Computed values

Hf2Cr3Si (P63/mmc); r2SCAN; N_5d(EF) of Hf in states/(eV·Hf atom) 0.84; N_3d(EF) of Cr in states/(eV·Cr atom) 0.87; N_3p(EF) of Si in states/(eV·Si atom) 0.098
Sr3Au2Al4 (C2/m); r2SCAN; N_4d(EF) of Sr in states/(eV·Sr atom) 0.42; N_5d(EF) of Au in states/(eV·Au atom) 0.075; N_3p(EF) of Al in states/(eV·Al atom) 0.62
Ti2Bi (Cmcm); r2SCAN; N_3d(EF) of Ti in states/(eV·Ti atom) 1.01; N_6s(EF) of Bi in states/(eV·Bi atom) 0.027; N_6p(EF) of Bi in states/(eV·Bi atom) 0.098
ZnAuCaBa (Amm2); r2SCAN; N_5d(EF) of Ba in states/(eV·Ba atom) 1.09; N_3d(EF) of Ca in states/(eV·Ca atom) 0.45; N_5d(EF) of Au in states/(eV·Au atom) 0.050; N_3d(EF) of Zn in states/(eV·Zn atom) 0.006